crystal	symmetry	theory	result	experiment
y-yttrium disilicate	-	r²SCAN shifted to the HSE06 gap	zero-frequency electronic refractive index 1.72; ion-clamped dielectric constant 2.96; real part of the complex refractive index at 589 nm 1.74; long-wavelength birefringence 0.009; Δn(589 nm) 0.009; reciprocal dispersive power 63	Y2Si2O7 (phase not stated): refractive index 1.744 (at 589 nm, greatest principal value)
RbCdPuBr6	P-31c	r²SCAN+rVV10 shifted to the HSE06 gap	zero-frequency electronic refractive index 1.71; ion-clamped dielectric constant 2.93; real part of the complex refractive index at 589 nm 1.74; long-wavelength birefringence 0.026; Δn(589 nm) 0.030; reciprocal dispersive power 40	-
Cu(C3H4O3N)2·2H2O	P-1	r²SCAN+rVV10 shifted to the HSE06 gap	zero-frequency electronic refractive index 1.64; ion-clamped dielectric constant 2.68; real part of the complex refractive index at 589 nm 1.66; long-wavelength birefringence 0.379; Δn(589 nm) 0.406; reciprocal dispersive power 44	-
CsAgBr2	P4/nmm	r²SCAN+rVV10 shifted to the HSE06 gap	zero-frequency electronic refractive index 1.84; ion-clamped dielectric constant 3.40; real part of the complex refractive index at 589 nm 1.89; long-wavelength birefringence 0.004; Δn(589 nm) 0.008; reciprocal dispersive power 25	-
RhPoBr	C2/m	r²SCAN+rVV10 shifted to the HSE06 gap	zero-frequency electronic refractive index 3.47; ion-clamped dielectric constant 12.0; real part of the complex refractive index at 589 nm 4.52; long-wavelength birefringence 0.410; Δn(589 nm) 0.729; threshold energy for direct absorption of 1 per micrometer 1.47 eV	-
Rb6Cl5F	C2/m	r²SCAN+rVV10 shifted to the HSE06 gap	zero-frequency electronic refractive index 1.54; ion-clamped dielectric constant 2.36; real part of the complex refractive index at 589 nm 1.55; long-wavelength birefringence 0.001; Δn(589 nm) 0.001; reciprocal dispersive power 53	-
RuMo2Se4	P-1	r²SCAN shifted to the HSE06 gap	zero-frequency electronic refractive index 3.95; ion-clamped dielectric constant 15.6; real part of the complex refractive index at 589 nm 4.24; long-wavelength birefringence 0.306; Δn(589 nm) 0.860; threshold energy for direct absorption of 1 per micrometer 0.93 eV	-
Li2BeB2O5	C2/c	r²SCAN shifted to the HSE06 gap	zero-frequency electronic refractive index 1.58; ion-clamped dielectric constant 2.51; real part of the complex refractive index at 589 nm 1.60; long-wavelength birefringence 0.090; Δn(589 nm) 0.092; reciprocal dispersive power 79	-
C4H16Cl6N2Ti	Pnnm	r²SCAN+rVV10 shifted to the HSE06 gap	zero-frequency electronic refractive index 1.75; ion-clamped dielectric constant 3.05; real part of the complex refractive index at 589 nm 1.80; long-wavelength birefringence 0.018; Δn(589 nm) 0.025; reciprocal dispersive power 17	-
LiV2O5	Pmn21	r²SCAN+U shifted to the HSE06 gap	zero-frequency electronic refractive index 2.15; ion-clamped dielectric constant 4.63; real part of the complex refractive index at 589 nm 2.35; long-wavelength birefringence 0.299; Δn(589 nm) 0.591; threshold energy for direct absorption of 1 per micrometer 2.70 eV	-
C17H16O4S2	C2/c	r²SCAN+rVV10 shifted to the HSE06 gap	zero-frequency electronic refractive index 1.85; ion-clamped dielectric constant 3.41; real part of the complex refractive index at 589 nm 1.92; long-wavelength birefringence 0.413; Δn(589 nm) 0.508; reciprocal dispersive power 14	-
K6U2Mo4O21	P-1	r²SCAN shifted to the HSE06 gap with spin–orbit coupling	zero-frequency electronic refractive index 1.79; ion-clamped dielectric constant 3.20; real part of the complex refractive index at 589 nm 1.83; long-wavelength birefringence 0.041; Δn(589 nm) 0.050; reciprocal dispersive power 29	-
C13H21NO2	P-1	r²SCAN+rVV10 shifted to the HSE06 gap	zero-frequency electronic refractive index 1.65; ion-clamped dielectric constant 2.72; real part of the complex refractive index at 589 nm 1.67; long-wavelength birefringence 0.162; Δn(589 nm) 0.179; reciprocal dispersive power 39	-
KCuC2	P42/mmc	r²SCAN shifted to the HSE06 gap	zero-frequency electronic refractive index 1.91; ion-clamped dielectric constant 3.64; real part of the complex refractive index at 589 nm 2.04; long-wavelength birefringence 0.328; Δn(589 nm) 0.423; reciprocal dispersive power 8.1	-
TlAg2CrCl8	P2/m	r²SCAN+U+rVV10 shifted to the HSE06 gap	zero-frequency electronic refractive index 2.23; ion-clamped dielectric constant 4.96; real part of the complex refractive index at 589 nm 2.68; long-wavelength birefringence 0.318; Δn(589 nm) 0.898; threshold energy for direct absorption of 1 per micrometer 1.89 eV	-
CuZnF5	C2/c	r²SCAN shifted to the HSE06 gap	zero-frequency electronic refractive index 1.83; ion-clamped dielectric constant 3.36; real part of the complex refractive index at 589 nm 1.95; long-wavelength birefringence 0.140; Δn(589 nm) 0.195; reciprocal dispersive power 8.2	-
Tl3NbO4	Imm2	r²SCAN shifted to the HSE06 gap	zero-frequency electronic refractive index 2.19; ion-clamped dielectric constant 4.79; real part of the complex refractive index at 589 nm 2.29; long-wavelength birefringence 0.025; Δn(589 nm) 0.037; reciprocal dispersive power 16	-
PrAcS3	Pnma	r²SCAN+rVV10 shifted to the HSE06 gap	zero-frequency electronic refractive index 2.52; ion-clamped dielectric constant 6.35; real part of the complex refractive index at 589 nm 2.69; long-wavelength birefringence 0.030; Δn(589 nm) 0.045; threshold energy for direct absorption of 1 per micrometer 2.66 eV	-
BiS2 (bismuth disulfide)	C2/m	r²SCAN+rVV10 shifted to the HSE06 gap	zero-frequency electronic refractive index 3.01; ion-clamped dielectric constant 9.06; real part of the complex refractive index at 589 nm 3.55; long-wavelength birefringence 0.295; Δn(589 nm) 0.652; threshold energy for direct absorption of 1 per micrometer 2.13 eV	-
CsHICl	Pm	r²SCAN+rVV10 shifted to the HSE06 gap	zero-frequency electronic refractive index 1.67; ion-clamped dielectric constant 2.80; real part of the complex refractive index at 589 nm 1.71; long-wavelength birefringence 0.215; Δn(589 nm) 0.240; reciprocal dispersive power 29	-
C26H24MnN6O2S2	P-1	r²SCAN+rVV10 shifted to the HSE06 gap	zero-frequency electronic refractive index 1.78; ion-clamped dielectric constant 3.16; real part of the complex refractive index at 589 nm 1.81; long-wavelength birefringence 0.351; Δn(589 nm) 0.382; reciprocal dispersive power 30	-
MgHgP2O7	P-1	r²SCAN shifted to the HSE06 gap	zero-frequency electronic refractive index 1.75; ion-clamped dielectric constant 3.06; real part of the complex refractive index at 589 nm 1.77; long-wavelength birefringence 0.068; Δn(589 nm) 0.075; reciprocal dispersive power 46	-
Cs2Mg3S4	Ibam	r²SCAN+rVV10 shifted to the HSE06 gap	zero-frequency electronic refractive index 1.93; ion-clamped dielectric constant 3.72; real part of the complex refractive index at 589 nm 1.98; long-wavelength birefringence 0.002; Δn(589 nm) 0.002; reciprocal dispersive power 26	-
Li6SeO6	R-3	r²SCAN shifted to the HSE06 gap	zero-frequency electronic refractive index 1.73; ion-clamped dielectric constant 3.01; real part of the complex refractive index at 589 nm 1.76; long-wavelength birefringence 0.030; Δn(589 nm) 0.034; reciprocal dispersive power 42	-